Calculated properties

[HSE] wurtzite GaN, defect pair of substitutional Cd on the Ga site and a F interstitial, ground-state configuration in each charge state (remark: the pair may not be bound; not checked against measurements): change in defect formation energy at -1.5% volumetric strain under hydrostatic deformation, charge state -2, Fermi level at the VBM = 325 meV, change in defect formation energy at +1.5% volumetric strain under hydrostatic deformation, charge state -2, Fermi level at the VBM = -316 meV, strain-induced shift in formation energy under -2% in-plane biaxial strain on (001), q = -2, EF = E_VBM = 561 meV, strain-induced shift in formation energy under +2% in-plane biaxial strain on (001), q = -2, EF = E_VBM = -844 meV, strain-induced shift in formation energy for the lowest-energy defect orientation, uniaxial stress along [100], -1% strain, q = -2, EF = E_VBM = 17 meV, strain-induced shift in formation energy for the lowest-energy defect orientation, uniaxial stress along [100], +1% strain, q = -2, EF = E_VBM = -176 meV
[HSE] diamond-cubic Ge [Fd-3m], P on Ge's site next to a vacancy of Ge, in its lowest form at each charge (remark: the spin is unsure): change in defect formation energy at -1.5% volumetric strain under hydrostatic deformation, charge state -1, Fermi level at the VBM = -149 meV, change in defect formation energy at +1.5% volumetric strain under hydrostatic deformation, charge state -1, Fermi level at the VBM = 126 meV, ΔEf at -2% biaxial strain in the (001) plane, lowest-energy defect orientation, q = -1, EF = E_VBM = -435 meV, ΔEf at +2% biaxial strain in the (001) plane, lowest-energy defect orientation, q = -1, EF = E_VBM = -19 meV, strain-induced shift in formation energy for the lowest-energy defect orientation, uniaxial stress along [110], -1% strain, q = -1, EF = E_VBM = -179 meV, strain-induced shift in formation energy for the lowest-energy defect orientation, uniaxial stress along [110], +1% strain, q = -1, EF = E_VBM = -34 meV
[HSE] zinc-blende GaAs, defect pair of substitutional Cu on the Ga site and Ga on the As site, ground-state configuration in each charge state: change in defect formation energy at -1.5% volumetric strain under hydrostatic deformation, charge state -2, Fermi level at the VBM = 11 meV, change in defect formation energy at +1.5% volumetric strain under hydrostatic deformation, charge state -2, Fermi level at the VBM = -20 meV, ΔEf at -2% biaxial strain in the (001) plane, lowest-energy defect orientation, q = -2, EF = E_VBM = -189 meV, ΔEf at +2% biaxial strain in the (001) plane, lowest-energy defect orientation, q = -2, EF = E_VBM = -337 meV, strain-induced shift in formation energy for the lowest-energy defect orientation, uniaxial stress along [110], -1% strain, q = -2, EF = E_VBM = -166 meV, strain-induced shift in formation energy for the lowest-energy defect orientation, uniaxial stress along [110], +1% strain, q = -2, EF = E_VBM = -116 meV
[HSE] α-Al2O3 [R-3c, rhombohedral], defect pair of substitutional N on the O site and substitutional Zn on the Al site, ground-state configuration in each charge state (remark: the pair may not be bound; not checked against measurements): change in defect formation energy at -1.5% volumetric strain under hydrostatic deformation, charge state -2, Fermi level at the VBM = 248 meV, change in defect formation energy at +1.5% volumetric strain under hydrostatic deformation, charge state -2, Fermi level at the VBM = -246 meV, strain-induced shift in formation energy under -2% in-plane biaxial strain on (001), q = -2, EF = E_VBM = 446 meV, strain-induced shift in formation energy under +2% in-plane biaxial strain on (001), q = -2, EF = E_VBM = -874 meV, strain-induced shift in formation energy for the lowest-energy defect orientation, uniaxial stress along [100], -1% strain, q = -2, EF = E_VBM = 66 meV, strain-induced shift in formation energy for the lowest-energy defect orientation, uniaxial stress along [100], +1% strain, q = -2, EF = E_VBM = -167 meV
[HSE] 4H-SiC [P63mc], interstitial C next to interstitial F, in its lowest form at each charge (remark: the spin is unsure; not checked against measurements): change in defect formation energy at -1.5% volumetric strain under hydrostatic deformation, charge state -1, Fermi level at the VBM = 381 meV, change in defect formation energy at +1.5% volumetric strain under hydrostatic deformation, charge state -1, Fermi level at the VBM = -372 meV, strain-induced shift in formation energy under -2% in-plane biaxial strain on (001), q = -1, EF = E_VBM = 870 meV, strain-induced shift in formation energy under +2% in-plane biaxial strain on (001), q = -1, EF = E_VBM = -1124 meV, strain-induced shift in formation energy for the lowest-energy defect orientation, uniaxial stress along [100], -1% strain, q = -1, EF = E_VBM = 66 meV, strain-induced shift in formation energy for the lowest-energy defect orientation, uniaxial stress along [100], +1% strain, q = -1, EF = E_VBM = -330 meV
[HSE] zinc-blende GaP [F-43m, cubic], defect pair of substitutional Cd on the Ga site and substitutional Zn on the Ga site, ground-state configuration in each charge state (remark: not checked against measurements): hydrostatic strain-induced shift in formation energy for charge state q = 0 at ΔV/V = -1.5% = 68 meV, hydrostatic strain-induced shift in formation energy for charge state q = 0 at ΔV/V = +1.5% = -69 meV, ΔEf at -2% biaxial strain in the (001) plane, lowest-energy defect orientation, q = 0 = -68 meV, ΔE_form (-1% strain, uniaxial stress ∥ [110], q = 0, most stable orientation) = -86 meV, ΔE_form (+1% strain, uniaxial stress ∥ [110], q = 0, most stable orientation) = -67 meV
[HSE] m-HfO2, defect pair of substitutional Al on the Hf site and substitutional Si on the Hf site, ground-state configuration in each charge state (remark: not checked against measurements): change in defect formation energy at -1.5% volumetric strain under hydrostatic deformation, charge state -1, Fermi level at the VBM = -87 meV, change in defect formation energy at +1.5% volumetric strain under hydrostatic deformation, charge state -1, Fermi level at the VBM = 98 meV, strain-induced shift in formation energy under -2% in-plane biaxial strain on (001), q = -1, EF = E_VBM = -694 meV, strain-induced shift in formation energy under +2% in-plane biaxial strain on (001), q = -1, EF = E_VBM = 427 meV, change in defect formation energy at -1% strain under uniaxial stress along [100], charge state -1, Fermi level at the VBM = -75 meV, change in defect formation energy at +1% strain under uniaxial stress along [100], charge state -1, Fermi level at the VBM = 80 meV
[HSE] HfZrO4 [Pc], C on O's site next to Y on Hf's site, an ordered alloy, in its lowest form at each charge (remark: not checked against measurements): change in defect formation energy at -1.5% volumetric strain under hydrostatic deformation, charge state +1, Fermi level at the VBM = 223 meV, change in defect formation energy at +1.5% volumetric strain under hydrostatic deformation, charge state +1, Fermi level at the VBM = -222 meV, strain-induced shift in formation energy under -2% in-plane biaxial strain on (001), q = +1, EF = E_VBM = 487 meV, strain-induced shift in formation energy under +2% in-plane biaxial strain on (001), q = +1, EF = E_VBM = -504 meV, change in defect formation energy at -1% strain under uniaxial stress along [100], charge state +1, Fermi level at the VBM = 24 meV, change in defect formation energy at +1% strain under uniaxial stress along [100], charge state +1, Fermi level at the VBM = -24 meV
[HSE] hafnon (HfSiO4), substitutional Co on the Hf site, ground-state configuration in each charge state (remark: the supercell may bias an open shell's anisotropy; not checked against measurements): change in defect formation energy at -1.5% volumetric strain under hydrostatic deformation, charge state -2, Fermi level at the VBM = 63 meV, change in defect formation energy at +1.5% volumetric strain under hydrostatic deformation, charge state -2, Fermi level at the VBM = -82 meV, strain-induced shift in formation energy under -2% in-plane biaxial strain on (001), q = -2, EF = E_VBM = -53 meV, strain-induced shift in formation energy under +2% in-plane biaxial strain on (001), q = -2, EF = E_VBM = -101 meV, strain-induced shift in formation energy for the lowest-energy defect orientation, uniaxial stress along [100], -1% strain, q = -2, EF = E_VBM = -14 meV, strain-induced shift in formation energy for the lowest-energy defect orientation, uniaxial stress along [100], +1% strain, q = -2, EF = E_VBM = -22 meV
[HSE] bixbyite In2O3 [Ia-3, cubic], defect pair of substitutional C on the O site and substitutional Sn on the In site, ground-state configuration in each charge state (remark: the pair may not be bound; the supercell may bias an open shell's anisotropy; not checked against measurements): change in defect formation energy at -1.5% volumetric strain under hydrostatic deformation, charge state +2, Fermi level at the VBM = 80 meV, change in defect formation energy at +1.5% volumetric strain under hydrostatic deformation, charge state +2, Fermi level at the VBM = -82 meV, ΔEf at -2% biaxial strain in the (001) plane, lowest-energy defect orientation, q = +2, EF = E_VBM = -91 meV, ΔEf at +2% biaxial strain in the (001) plane, lowest-energy defect orientation, q = +2, EF = E_VBM = -238 meV, strain-induced shift in formation energy for the lowest-energy defect orientation, uniaxial stress along [110], -1% strain, q = +2, EF = E_VBM = -62 meV, strain-induced shift in formation energy for the lowest-energy defect orientation, uniaxial stress along [110], +1% strain, q = +2, EF = E_VBM = -96 meV
[HSE] zircon-type ZrSiO4, defect pair of substitutional P on the Si site and the Si vacancy, ground-state configuration in each charge state (remark: the supercell may bias an open shell's anisotropy; not checked against measurements): hydrostatic strain-induced shift in formation energy for charge state q = 0 at ΔV/V = -1.5% = 90 meV, hydrostatic strain-induced shift in formation energy for charge state q = 0 at ΔV/V = +1.5% = -122 meV, E_form(ε_biax = -2%) − E_form(ε_biax = 0), (001) plane, q = 0 = 168 meV, E_form(ε_biax = +2%) − E_form(ε_biax = 0), (001) plane, q = 0 = -337 meV, ΔE_form (-1% strain, uniaxial stress ∥ [100], q = 0, most stable orientation) = -4 meV, ΔE_form (+1% strain, uniaxial stress ∥ [100], q = 0, most stable orientation) = -128 meV
[HSE] wurtzite AlN [P6_3mc, hexagonal], substitutional vanadium on the Al site, ground-state configuration in each charge state (remark: not checked against measurements): change in defect formation energy at -1.5% volumetric strain under hydrostatic deformation, charge state +1, Fermi level at the VBM = 30 meV, change in defect formation energy at +1.5% volumetric strain under hydrostatic deformation, charge state +1, Fermi level at the VBM = -27 meV, strain-induced shift in formation energy under -2% in-plane biaxial strain on (001), q = +1, EF = E_VBM = -76 meV, strain-induced shift in formation energy under +2% in-plane biaxial strain on (001), q = +1, EF = E_VBM = 68 meV, change in defect formation energy at -1% strain under uniaxial stress along [100], charge state +1, Fermi level at the VBM = -25 meV, change in defect formation energy at +1% strain under uniaxial stress along [100], charge state +1, Fermi level at the VBM = 21 meV
[HSE] diamond cubic Si [Fd-3m], Bi on Si's site next to interstitial F, in its lowest form at each charge: hydrostatic strain-induced shift in formation energy for charge state q = 0 at ΔV/V = -1.5% = 212 meV, hydrostatic strain-induced shift in formation energy for charge state q = 0 at ΔV/V = +1.5% = -206 meV, ΔEf at -2% biaxial strain in the (001) plane, lowest-energy defect orientation, q = 0 = 356 meV, ΔEf at +2% biaxial strain in the (001) plane, lowest-energy defect orientation, q = 0 = -343 meV, ΔE_form (-1% strain, uniaxial stress ∥ [110], q = 0, most stable orientation) = 80 meV, ΔE_form (+1% strain, uniaxial stress ∥ [110], q = 0, most stable orientation) = -84 meV
[HSE] monoclinic ZrO2 [P2_1/c, monoclinic], defect pair of substitutional Sc on the Zr site and the O vacancy, ground-state configuration in each charge state (remark: the supercell may bias an open shell's anisotropy; not checked against measurements): hydrostatic strain-induced shift in formation energy for charge state q = 0 at ΔV/V = -1.5% = -31 meV, hydrostatic strain-induced shift in formation energy for charge state q = 0 at ΔV/V = +1.5% = 35 meV, E_form(ε_biax = -2%) − E_form(ε_biax = 0), (001) plane, q = 0 = -66 meV, E_form(ε_biax = +2%) − E_form(ε_biax = 0), (001) plane, q = 0 = 17 meV, change in defect formation energy at -1% strain under uniaxial stress along [100], charge state 0 = 3 meV, change in defect formation energy at +1% strain under uniaxial stress along [100], charge state 0 = -3 meV
[HSE] beta-Si3N4 [P63/m], Hf on Si's site next to a vacancy of N, in its lowest form at each charge (remark: the supercell may bias an open shell's anisotropy; not checked against measurements): hydrostatic strain-induced shift in formation energy for charge state q = 0 at ΔV/V = -1.5% = 151 meV, hydrostatic strain-induced shift in formation energy for charge state q = 0 at ΔV/V = +1.5% = -161 meV, E_form(ε_biax = -2%) − E_form(ε_biax = 0), (001) plane, q = 0 = 253 meV, E_form(ε_biax = +2%) − E_form(ε_biax = 0), (001) plane, q = 0 = -404 meV, ΔE_form (-1% strain, uniaxial stress ∥ [100], q = 0, most stable orientation) = 25 meV, ΔE_form (+1% strain, uniaxial stress ∥ [100], q = 0, most stable orientation) = -66 meV
[HSE] wurtzite ZnO [P63mc], Sn on Zn's site next to a vacancy of Zn, in its lowest form at each charge (remark: it may have changed its form; not checked against measurements): change in defect formation energy at -1.5% volumetric strain under hydrostatic deformation, charge state +1, Fermi level at the VBM = 89 meV